Formula  Symmetry  Case  Method  Remark  Result  experimental value
LaNiO6At  P312  neutral native oxygen interstitial (O_i), 27-atom supercell  r²SCAN+rVV10  doubtful: the cell isn't fully relaxed  total spin magnetic moment of the cell 1.996 μB; largest on-site spin moment 0.141 μB  -
ZrCuSn  P63mc  -  HSE06  doubtful: it includes the strain energy of another functional's geometry  formation enthalpy -0.47 eV atom⁻¹  -
La2YSc  R3m  -  PBEsol  -  Debye temperature ΘD from the average sound velocity 204.1 K  -
MgMn2SnO6 (magnesium manganese tin oxide)  R3  fluorine dopant on an oxygen site (F_O) (site 1 of 2), 1 of 24 replaced  r2SCAN  -  computed largest Eg near the Fermi energy 0.404 eV; computed E_LUMO − E_HOMO 0.404 eV  -
WRh2Co  Ama2  (100) surface, 8.5 Å film  PBEsol  -  average nearest-neighbor distance 2.509 angstrom; film thickness t from the outermost nuclear positions 6.453 angstrom; shortest interatomic distance 2.446 angstrom  -
Zr2ZnAl  I4/mmm  -  TASK  -  density of states N(E) averaged over approximately EF ± 0.2 eV 0.674 states/eV per atom; avg. Fermi velocity vF 4.082 10⁵ m/s  -
CaRuIrSi2 (calcium ruthenium iridium silicide)  I-4m2  -  PBEsol+DMFT  -  computed bandgap energy 0.00 eV  -
UPS  P4/nmm  (100) surface, 5.6 Å film  HISS  doubtful: this k-mesh is coarse for a metal  work function φ 3.92 eV  -
Sc5Si2Te  Fmmm  neutral Si-on-Te antisite, 32-atom cell  PBEsol  -  density of states N(E) averaged over approximately EF ± 0.4 eV 1.253 states/eV per atom  -
BaMo2F8 (barium molybdenum fluoride)  Immm  (0 1 0) facet, 4.2 Å thick  HSEsol  not the ground state  ionization potential (IP) 6.26 eV  -
Co-Pd-Al compound CoPd2Al3  P4/mmm  (1 1 0) facet, 8.2 Å thick  HSE06  -  net spin moment 0.23 μ_B/atom  -
Fe-Co-Pd compound Fe5Co4Pd  P4/m  (1 1 0) facet, 9.0 Å thick  PBEsol+DMFT  -  computed bandgap energy 0.00 eV  -
Sr-Y-Zn compound SrY3Zn4  P4/mmm  neutral yttrium vacancy (V_Y) (site 3 of 3), 32-atom supercell  r2SCAN  -  density of states N(E) averaged over approximately EF ± 0.4 eV 0.638 states/eV per atom  -
InAl4AsSb4(11-20) slab  R3m  8.7 Å thick  HISS  doubtful: it includes the strain energy of another functional's geometry  surface formation energy 0.60 J m⁻²  -
V5Ir  Cmmm  (010) surface, 6.2 Å film  r2SCAN  -  density of states N(E) averaged over approximately EF ± 0.2 eV 1.309 states/eV per atom  -
Ru-Ir-Co compound Ru3Ir2Co  P-3m1  (10-10) facet, 4.6 Å thick  r²SCAN+rVV10  -  computed bandgap energy 0.00 eV  -
Ta-Nb compound Ta8Nb  I4/mmm  (1 1 0) facet, 7.0 Å thick  r2SCAN  -  surface formation energy 2.62 J m⁻²  -
MgTlF3 (magnesium thallium fluoride)  Pm-3m  neutral thallium vacancy (V_Tl), 40-atom supercell  PBE0  doubtful: differences from other cells or methods may come from unequal k-meshes, smearings or other settings  computed largest Eg near the Fermi energy 5.277 eV; total spin magnetic moment of the cell 1 μB; largest on-site spin moment 0.113 μB  -
iron(III) fluoride  I41/amd  -  GAM  -  largest on-site spin moment 4.167 μB  FeF3 (pyrochlore, Fd-3m): ordered moment = 3.32 μB (for Fe, neutron diffraction)
Ca3InN3  Cmcm  (001) surface, 7.5 Å film  r2SCAN  -  ionization potential (IP) 3.64 eV  -
Hf-In compound HfIn2  -  (010) slab, ~14 Å thick, outermost In replaced by Sn  SCAN+rVV10  -  work function φ 4.00 eV  -
CaThBr6 (calcium thorium bromide)  Pmma  nanosheet, 1 monolayer  r²SCAN+rVV10  doubtful: a label or description may not fit the structure that was computed  CBM depth below vacuum 4.14 eV  -
nickel tantalate(0 0 1) slab  P42/mnm  13.5 Å thick  PET-OMat-S (machine-learned potential)  -  surface formation energy 2.13 J m⁻²  -
Nb2Ni2GeSi  Pmc21  -  PBEsol  -  bulk modulus K 216 GPa  -
Ti4Mn4Co4Sn3Ge  P-43m  -  SOGGA  -  formation enthalpy -0.38 eV atom⁻¹  -
ScTi2PtN (scandium titanium platinum nitride)  I4/mcm  (1 0 0) facet, 8.5 Å thick  HSE06  -  work function φ 3.02 eV  -
Sr3Au2Ge2  C2/m  (001) surface, 7.2 Å film  PBEsol  -  work function φ 3.00 eV  -
V-Co compound VCo3  Pm-3m  platinum dopant on a cobalt site (Pt_Co), 1 of 24 replaced  HSE06  -  density of states N(E) averaged over approximately EF ± 0.4 eV 0.407 states/eV per atom  -
Ga2PAs  Pca21  -  HSE06  -  computed minimum direct energy gap 0.489 eV  GaP0.5As0.5 (alloy, F-43m): smallest direct gap = 2.04 eV (polycrystal, 1e+17 carriers per cm³, 300 K, electroreflectance)
cubic tungsten trioxide  -  -  PBE0  -  computed largest Eg near the Fermi energy 2.401 eV; computed E_LUMO − E_HOMO 2.401 eV  WO3 (P21/c): band gap = 2.7 eV (indirect)
Ba2IrPdIn4  Amm2  (010) surface, 11.3 Å film  PBEsol  -  density of states N(E) averaged over approximately EF ± 0.2 eV 0.584 states/eV per atom  -
Hf-Ga compound HfGa7  Fm-3m  lead dopant on a gallium site (Pb_Ga) (next to 12 Ga), 1 of 28 replaced  PBEsol  -  substitution energy E_sub 0.75 eV  -